Computed values

* MgZr3Pt2PdIn2 (space group Amm2), (010) surface, 19.6 Å film: PBEsol work function 4.2 eV
* (001) CoRh8 surface (space group I4/mmm, No. 139), 3.7 Å thick film: HISS (remark: not the ground state; doubtful) work function 4.4 eV
* (100) Au5Pd4 surface (space group I4/mmm, No. 139), 4.3 Å thick film: HSE03 work function 4.8 eV
* (110) Hf2Ru surface (space group P4/mmm, No. 123), 4.5 Å thick film: HISS work function 3.9 eV
* Ca2PdAl3 (space group P63/mmc), (10-10) surface, 4.8 Å film: PBEsol work function 3.2 eV
* (100) As2Zr3 surface (space group Pnma, No. 62), 10.5 Å thick film: WC work function 3.8 eV
* (101) AgAl4 surface (space group I4/mmm, No. 139), 5.7 Å thick film: PBEsol work function 4.2 eV
* (100) Bi2RhY surface (space group P4/nmm, No. 129), 9.0 Å thick film: LDA work function 4.1 eV